Computed values

crystal & space group & functional & elastic Debye temperature [K] \\
\hline
Li4SrSe2I2 & #123 & DFT-PBEsol & 191.9 \\